DFT results

## B1 silicon carbide
non-SCC DFTB (tight binding) results
total-energy difference E − E_R3m: 897.0 meV/atom